DFT (PBEsol) predicts that Ag₂SiS₃ (P2₁/c, No. 14) (+3% biaxial strain in the (001) plane) has a volume per atom of 21.0 Å^3/atom.
r2SCAN+D3(BJ) predicts that AlLuCl₆ (C2, No. 5) has a volume per atom of 25.1 Å^3/atom.